We ran MGGAC on C6Ge3Ta2Ti (P3m1) and found that its density of states N(E) averaged over approximately E_F ± 0.4 eV is 0.282 states/eV per atom.
When Sc6PSb5 (C2/m) (on the lattice of Sc6PAs5) is calculated with vdW-DF-C09, the density of states N(E) averaged over approximately E_F ± 0.4 eV is 0.212 states/eV per atom.
We ran DFT-PBEsol on CHf4N3 (C2/c) (sheared by +3% between the [010] and [100] axes) and found that its density of states N(E) averaged over approximately E_F ± 0.4 eV is 0.260 states/eV per atom, its E_strain is 5.838 meV/atom and its shearing stress (τ) is 5.343 GPa.
When NbPb4Rh6Ti (Cmmm) is calculated with DFT-r2SCAN, the density of states N(E) averaged over approximately E_F ± 0.4 eV is 0.705 states/eV per atom.
We ran DFT (LDA) on PdSb2U (P4/nmm) (+2% biaxial strain parallel to (001)) and found that its density of states N(E) averaged over approximately E_F ± 0.4 eV is 1.906 states/eV per atom and its largest atomic spin magnetic moment is 1.774 μ_B.
We ran DFT-HSE06 on Co6HfTaTiSi6 (Fmm2) and found that its density of states N(E) averaged over approximately E_F ± 0.4 eV is 0.308 states/eV per atom.
When Ba2CaCu2O8Tl2 (I4/mmm) (uniaxial strain ε = +0.8% along [100]) is calculated with DFT-r2SCAN, the density of states N(E) averaged over approximately E_F ± 0.4 eV is 0.139 states/eV per atom, the E_strain is 0.288 meV/atom and the stress along the uniaxial loading direction (positive for tension) is 1.006 GPa.
We ran DFT-r2SCAN on In2Al4N3Sb3 (Cm) (on the lattice of In2Al4N3As3) and found that its density of states N(E) averaged over approximately E_F ± 0.4 eV is 0.200 states/eV per atom.
When NbSi4Ti (C2/m) (biaxially strained by +3% in the (001) plane, cell otherwise fixed) is calculated with BLYP, the density of states N(E) averaged over approximately E_F ± 0.4 eV is 0.452 states/eV per atom.
We ran DFT (LDA) on NbSe3Te5Ti3 (P3m1) and found that its density of states N(E) averaged over approximately E_F ± 0.4 eV is 0.687 states/eV per atom.
When BiPd8Sn2 (C2/m) ([100] axis strained by +1.6%, remaining dimensions unchanged) is calculated with DFT-PBEsol, the density of states N(E) averaged over approximately E_F ± 0.4 eV is 0.476 states/eV per atom, the E_strain is 2.210 meV/atom and the stress along the uniaxial loading direction (positive for tension) is 2.673 GPa.
When Ba4Ge9Sn3 (Cm) (uniaxial strain ε = -1.6% along [001]) is calculated with DFT-HSE06, the density of states N(E) averaged over approximately E_F ± 0.4 eV is 0.348 states/eV per atom, the E_strain is 1.423 meV/atom and the stress along the uniaxial loading direction (positive for tension) is -1.130 GPa.
When SSe7Ta2Ti2 (P3m1) is calculated with r²SCAN+D3(BJ), the density of states N(E) averaged over approximately E_F ± 0.4 eV is 0.403 states/eV per atom.
When O7Ru2Sr3 (I4/mmm) (+1% biaxial strain parallel to (110)) is calculated with DFT-HSE06, the density of states N(E) averaged over approximately E_F ± 0.4 eV is 0.191 states/eV per atom, the spin polarization ratio near the Fermi energy is -95.92 % and the largest atomic spin magnetic moment is 1.263 μ_B.
When MoWSi4 (P4/nmm) (-1% biaxial strain in the (001) plane) is calculated with DFT-PBEsol, the density of states N(E) averaged over approximately E_F ± 0.4 eV is 0.117 states/eV per atom, the E_strain is 4.597 meV/atom and the mean in-plane stress σ_∥ (positive = tensile) is -5.370 GPa.
We ran DFT-r2SCAN on CrWZr10 (P-1) (-0.8% biaxial strain parallel to (001)) and found that its density of states N(E) averaged over approximately E_F ± 0.4 eV is 1.271 states/eV per atom, its E_strain is 1.335 meV/atom and its mean in-plane stress σ_∥ (positive = tensile) is -1.337 GPa.